Calculated properties

r2SCAN+rVV10 gives Ge2Se3 (space group No. 166) a permittivity at 633 nm (ε1) of 12 and a permittivity at 633 nm (ε2) of 8.8.